Computed values

Calculations on BaCaBiAsO6 (space group R3, no. 146) with PBEsol yield a single-crystal elastic constant C33 of 199.9 GPa, a single-crystal elastic constant C44 of 48.51 GPa, a Poisson's ratio (Voigt–Reuss–Hill average) of 0.309, a longitudinal sound velocity v_l (polycrystalline) of 5.462 km s⁻¹, a S-wave velocity of the polycrystalline material of 2.874 km s⁻¹ and a θ_D^el of 399.6 K.
With HSE06, we obtain for BaMgN4 (space group C2, no. 5) a theoretical bandgap energy of 0.00 eV.
Calculations on Sc2InGaO6 (space group P-3m1, no. 164) (ε_[0001] = -2%, uniaxial) with SG4 (remark: without LO-TO splitting) yield a highest phonon wavenumber at q = 0 (without LO–TO splitting) of 655 cm^-1.
Calculations on Ba2Cu2HfS5 (space group C2/m, no. 12) with SOGGA yield a formation energy of -1.48 eV/atom.